DFT results

hexagonal Sn3Zr5Si (space group P6_3/mcm)
functional: DFT (r2SCAN)
rms displacement at 298 K (Zr, c): 0.071 Å
rms displacement at 298 K (Zr, perpendicular to c): 0.071 Å
rms displacement at 298 K (Sn, c): 0.080 Å
rms displacement at 298 K (Sn, perpendicular to c): 0.068 Å
rms displacement at 298 K (Si, c): 0.095 Å
rms displacement at 298 K (Si, perpendicular to c): 0.071 Å